Computed values

| Compound | Case | Theory | Remark | Result |
|---|---|---|---|---|
| reaction SiFI₂(a) → SiFI(a) + I(a) on PtSi(011), Si termination, b < a < c axis convention | - | r2SCAN+rVV10//rev-vdW-DF2 | not checked against measurements | ΔE_rxn (species adsorbed separately) -0.46 eV |
| amorphous InGaZnO₄ quenched at 3 K/ps | Zn atom (bonded to 4 O; 3.06 Å from the defect) at interstitial H (charge -1; as a hydroxyl; nearest metals Ga at 2.4 Å, Zn at 2.6 Å, Ga at 2.6 Å, In at 2.7 Å and In at 2.9 Å) | r2SCAN | not checked against measurements; a learned potential made the glass; metals trap two of the electrons, and in HSE06 such forms are almost never as stable as charge +1; includes a lasting rearrangement of the glass; without the cell's charged background, about 0.2 eV higher per unit of positive charge; with the core hole its sign may differ | initial-state Zn 1s core-level shift (CLS) from the mean Zn binding energy in the defect-free film -0.33 eV; change in the atom's initial-state Zn 1s binding energy on introducing the defect -0.21 eV |